PdPtZn10 (C2/m) was studied in rev-vdW-DF2, where its computed bandgap energy equals 0.00 eV.
Within r2SCAN+D3(BJ)-ATM, zinc sulphide (R3m, No. 160) (+3% (0001) biaxial strain) is found to have a computed bandgap energy of 2.49 eV. In the lab, unstrained ZnS (phase not stated) shows a band gap of 3.54 eV (bulk).